Nb₄Au intermetallic [R3̄m, no. 166]
functional: DFT-r2SCAN
G: 37 GPa
Young's modulus (Y): 104 GPa

thallium chromium oxide (TlCrO₃) [Pnma, no. 62]
functional: r2SCAN+U+rVV10
G: 92 GPa
Young's modulus (Y): 240 GPa

rhodium silicide (Rh₃Si₄) [Pnma, no. 62]
functional: DFT-r2SCAN
G: 100 GPa
Young's modulus (Y): 257 GPa

La₈P₄S₃ [R3̄m, no. 166]
functional: r2SCAN+rVV10
G: 41 GPa
Young's modulus (Y): 103 GPa

Ca3Co2O6 [R-3c]
functional: DFT-r2SCAN
G: 66 GPa
Young's modulus (Y): 171 GPa

Pt3Bi2Se2 [I213]
functional: DFT-r2SCAN
G: 15 GPa
Young's modulus (Y): 41 GPa

vanadium chromium carbide (V₂Cr₂C₃) [Cmcm, no. 63]
functional: DFT-r2SCAN
G: 145 GPa
Young's modulus (Y): 364 GPa

Cu₄TeS₃ [Pmn2₁, no. 31]
functional: r2SCAN+rVV10
G: 16 GPa
Young's modulus (Y): 44 GPa

Ti₅SiSb₂ [I4/mcm, no. 140]
functional: r2SCAN+rVV10
G: 75 GPa
Young's modulus (Y): 190 GPa

hafnium lead germanide (Hf₁₅PbGe₁₆) [Cm, no. 8]
functional: DFT-r2SCAN
G: 55 GPa
Young's modulus (Y): 144 GPa

Mg2Cd3TeS4 [I-4m2]
functional: r2SCAN+rVV10
G: 16 GPa
Young's modulus (Y): 44 GPa

τ-boride Ta₂Co₂₁B₆
functional: DFT-r2SCAN
G: 111 GPa
Young's modulus (Y): 288 GPa